According to r2SCAN+rVV10, the (111) surface of LaIr2 (space group Fd-3m) has a surface energy σ of 2.1 J m-2.
At the r2SCAN+rVV10 level, Sr3B2N4 (100) (space group Pm-3m, #221) (remark: may be polar) shows a surface energy σ of 1.2 J m-2.
At the r2SCAN meta-GGA level, Sn5Ni3Co2Zr4Sc (40-3) (space group C2, #5) shows a surface energy σ of 1.7 J m-2.
According to r2SCAN meta-GGA, the (112) surface of K2Li2CuGaSe4 (space group Ibam) has a surface energy σ of 0.4 J m-2.
According to r2SCAN meta-GGA, Sn2In5Sc3Zn2O18 (01-11) (space group P3, #143) (remark: may be polar) has a surface energy σ of 1.6 J m-2.
At the r2SCAN+rVV10 level, the (210) surface of CdAl2SiP4 (space group Pmn21) shows a surface energy σ of 1.0 J m-2.
At the GGA-PBEsol level, Sn6CrGe6Te13 (10-1) (space group P1, #1) shows a surface energy σ of 0.4 J m-2.
According to r2SCAN meta-GGA, Ta3GaAg4O12 (11-1) (space group P21/m, #11) has a surface energy σ of 1.0 J m-2.
At the r2SCAN+rVV10 level, Pt2BiP7F24 (10-11) (space group R3m, #160) shows a surface energy σ of 0.1 J m-2.
According to r2SCAN meta-GGA, the (11-20) surface of Cr2WO6 (space group P-31m) has a surface energy σ of 1.6 J m-2.
According to r2SCAN meta-GGA, Mg23Sc8La (001) (space group P4/mmm, #123) has a surface energy σ of 1.0 J m-2.
According to r2SCAN+rVV10, SnCsTe2 (001) (space group P4/nmm, #129) (remark: perhaps lowered by a distortion) has a surface energy σ of 0.2 J m-2.
At the GGA-PBEsol level, the (10-11) surface of PdW2N3 (space group P-6m2) shows a surface energy σ of 2.4 J m-2.
According to r2SCAN meta-GGA, Al4Fe9Ti3 (201) (space group P4/mmm, #123) has a surface energy σ of 2.2 J m-2.
At the r2SCAN meta-GGA level, Sn4Ti9C6 (0001) (space group P-3m1, #164) shows a surface energy σ of 0.6 J m-2.
At the r2SCAN meta-GGA level, TaTiAgSrO6 (01-15) (space group R3, #146) (remark: may be polar) shows a surface energy σ of 1.3 J m-2.
According to r2SCAN meta-GGA, Ti4LiK2Si8O24 (001) (space group P-1, #2) has a surface energy σ of 0.2 J m-2.
According to r2SCAN meta-GGA, Al14V (001) (space group P42/mnm, #136) has a surface energy σ of 1.1 J m-2.
At the r2SCAN meta-GGA level, V2La2NaKO8 (111) (space group P21/m, #11) (remark: perhaps lowered by a distortion) shows a surface energy σ of 0.7 J m-2.
At the r2SCAN meta-GGA level, La5NSe4 (100) (space group I4/m, #87) shows a surface energy σ of 0.6 J m-2.
At the r2SCAN+rVV10 level, trigonal Te (02-21) shows a surface energy σ of 0.3 J m-2.
According to r2SCAN meta-GGA, La2O2Te (102) (space group I4/mmm, #139) has a surface energy σ of 0.8 J m-2.
At the r2SCAN meta-GGA level, Cu3Mg4Si2 (0001) (space group P312, #149) shows a surface energy σ of 0.7 J m-2.
According to r2SCAN meta-GGA, TaLiN2 (0001) (space group R-3m, #166) (remark: may be polar) has a surface energy σ of 2.0 J m-2.
At the r2SCAN meta-GGA level, Pb2Ru2Ti3 (001) (space group I4/mmm, #139) shows a surface energy σ of 0.2 J m-2.
At the r2SCAN meta-GGA level, IrNi (114) (space group Pnma, #62) shows a surface energy σ of 2.4 J m-2.
According to r2SCAN meta-GGA, BeSrF4 (010) (space group Cmcm, #63) has a surface energy σ of 0.5 J m-2.
At the r2SCAN meta-GGA level, the (010) surface of Cs2CuSbO4 (space group P21/m) shows a surface energy σ of 0.3 J m-2.
According to r2SCAN meta-GGA, OsNdSi3 (213) (space group I4mm, #107) has a surface energy σ of 1.6 J m-2.
At the r2SCAN meta-GGA level, Au2Zr4C3 (0001) (space group R-3m, #166) shows a surface energy σ of 0.8 J m-2.
At the r2SCAN meta-GGA level, In4PdRh3 (101) (space group I4/mmm, #139) shows a surface energy σ of 1.1 J m-2.
At the r2SCAN meta-GGA level, W8Zn7Sr16BaO48 (010) (space group P-1, #2) (remark: perhaps lowered by a distortion) shows a surface energy σ of 1.0 J m-2.